Calculated properties

With PBEsol, we obtain for a H_O center (next to 3 Co and 1 Zn) in CoZnO2 (space group #7) (1 in 16) a unit-cell edge length a of 3.144 angstrom, a unit cell dimension b of 5.534 angstrom, a cell length c of 5.941 angstrom, a mean dopant-site bond length (CN = 4) of 1.746 angstrom and a change in cell volume per atom of -2.934 %.

With r²SCAN+SOC, we obtain for Np2Pt2In (space group #127) a magnetic moment of 1.4 μ_B/atom.

Calculations on a (0 0 1)-oriented BeP2 surface (space group #14) (6.9 Å film) with PBEsol+D3(BJ) yield an E_vac − E_CBM of 3.9 eV.

With HSE06, we obtain for Cs2CaICl3 (space group #71) a formation enthalpy of -2.1 eV/atom.

With LDA, we obtain for a (1 0 0)-oriented Ag2AsSe3 surface (space group #44) (9.1 Å film) an ionization potential (IP) of 5.5 eV.

Calculations on a (1 1 0)-oriented V5RhPt4 surface (space group #123) (7.6 Å film) with AM05 yield a density of states within about 0.2 eV of the Fermi energy of 1.389 states/eV per atom.

Calculations on As7P (space group P1) with PBEsol (remark: doubtful: it includes the strain energy of another functional's geometry) yield an alloy formation energy referenced to the Cmce phases of phosphorus and arsenic of 14.23 meV/atom.

With r2SCAN, we obtain for a neutral Al-on-Zn antisite (site 1 of 2) in Zr4Zn3Al (space group P4/mmm) (32-atom cell) a density of states within about 0.4 eV of the Fermi energy of 0.657 states/eV per atom.

Calculations on TaSi3Ge4 (space group #215) with vdW-DF yield a formation enthalpy of 0.4 eV/atom.

With HSE06, we obtain for a neutral Li_i center in Ni4ZnO8 (space group #166) (26-atom cell) (remark: not the ground state) a net spin magnetisation per cell of 5 μ_B and a maximum atom-resolved spin moment of 1.714 μ_B.

Calculations on a neutral Sb_Mg center (site 1 of 3) in Ba2Mg4Sn3Sb (space group #115) (40-atom cell) with HSE06 (remark: doubtful) yield a density of states within about 0.4 eV of the Fermi energy of 0.155 states/eV per atom.

Calculations on MgCd2S3 (space group #36) with PET-OMAD-S (machine-learned potential) yield a formation enthalpy of -0.9 eV/atom.

With PBEsol, we obtain for a Li_Fe center in L10 NiFe (1 in 16) a substitution energy E_sub of 0.5 eV.

With HSE06, we obtain for a N_C center in Mn2ZnC (space group #166) (1 in 7) (remark: doubtful) a net spin magnetisation per cell of 43.8 μ_B.

Calculations on a neutral Mg_Pd center (5-fold site) in Sr2MgPd3Ge4 (space group #115) (30-atom cell) with HSE06 yield a density of states within about 0.4 eV of the Fermi energy of 0.383 states/eV per atom.

With rev-vdW-DF2, we obtain for a neutral S-on-Mo antisite in NbMoS2Se2 (space group P-6m2) (24-atom cell) a density of states within about 0.4 eV of the Fermi energy of 0.563 states/eV per atom.

Calculations on an Ag_Pt center (site 2 of 2) in Ti2MnFePt2Ga2 (space group #115) (1 in 8) with r2SCAN (remark: doubtful) yield a density of states within about 0.4 eV of the Fermi energy of 0.681 states/eV per atom, a near-EF spin polarization of -24.20 %, a net spin magnetisation per cell of 19.02 μ_B and a maximum atom-resolved spin moment of 3.907 μ_B.

With LDA, we obtain for ZrNi2Si2 (space group #139) a density of states within about 0.4 eV of the Fermi energy of 0.610 states/eV per atom.

Calculations on a (1 0 0)-oriented YbNi2Si2 surface (space group #139) (3.9 Å film) with r2SCAN yield a calculated energy band gap of 0.0 eV.

Calculations on a neutral V_Am center in AmP (space group #225) (32-atom cell) with LDA yield a density of states within about 0.4 eV of the Fermi energy of 2.072 states/eV per atom, a near-EF spin polarization of 90.26 %, a net spin magnetisation per cell of 87.16 μ_B and a maximum atom-resolved spin moment of 5.604 μ_B.

With r2SCAN, we obtain for the (11-20) surface of MgSc2O (space group R3m) (6.4 Å film) a density of states within about 0.2 eV of the Fermi energy of 0.863 states/eV per atom.

With HSE06, we obtain for a Te_Sb center (site 1 of 3) in ordered AlP0.25As0.375Sb0.375 (space group #8) (1 in 12) (remark: doubtful: it includes the strain energy of another functional's geometry) a substitution energy E_sub of 0.5 eV.

Calculations on the (100) surface of TiV2N (space group P4/nmm) (7.5 Å film) with r²SCAN+D3(BJ)-ATM yield a surface energy σ of 3.2 J/m^2.

Calculations on a W_V center in A15 V3Ge (space group #223) (1 in 24) with PBEsol yield a density of states within about 0.4 eV of the Fermi energy of 1.224 states/eV per atom.

With MACE-MPA-0 (machine-learned potential), we obtain for Ti2Ta2Co4Al5Ni3 (space group #8) a mean atomic volume of 13 Å^3/atom.

With optB86b-vdW, we obtain for CoWP2 (space group #194) (remark: doubtful: it includes the strain energy of another functional's geometry) a formation enthalpy of -0.6 eV/atom.

With SevenNet-0+D3(BJ) (machine-learned potential), we obtain for KNa2Au3P2 (space group #166) a bulk modulus K of 36 GPa.

With PBEsol, we obtain for a neutral In vacancy in Pd8In2Bi (space group P4/mmm) (33-atom cell, from the pure elements) an E_f of 3.8 eV.

With EAM (force field), we obtain for a (0 0 1)-oriented MgPd2 surface (space group #62) (4.1 Å film) a surface energy σ of 0.9 J/m^2.

With PET-OMat-S+D3(BJ) (machine-learned potential), we obtain for an I_Se center in NaCl-type CdSe (1 in 16) a substitution energy E_sub of -0.1 eV.

Calculations on Li2CaY3S6 (space group #12) with HSE06 yield a density of states within about 0.4 eV of the Fermi energy of 0.203 states/eV per atom, a Hill-averaged shear modulus GH of 39.51 GPa, a VRH-averaged elastic modulus E of 97.23 GPa, a highest zone-center phonon frequency of the computed cell of 303.6 1/cm, a formation energy referenced to the R-3m phases of CaYS2 and LiYS2 of -0.518 meV/atom and a Voigt-Reuss-Hill Poisson ratio ν_VRH of 0.230.

With PBEsol, we obtain for a neutral V_Si center in ScMnRuSi2 (space group #119) (25-atom cell) a density of states within about 0.4 eV of the Fermi energy of 0.643 states/eV per atom, a near-EF spin polarization of -1.13 %, a net spin magnetisation per cell of 13.21 μ_B and a maximum atom-resolved spin moment of 2.688 μ_B.